Computed values

Compound, Symmetry, Theory, K_0 [GPa]
Ti4ZnBi2, I4/mcm, DFT-r2SCAN, 79
orthorhombic RbGeBr₃, Pna2₁, r2SCAN+rVV10, 14
orthorhombic ThFeAl, Imma, DFT-r2SCAN, 86
Li3FeO3, Pnma, r2SCAN+U, 81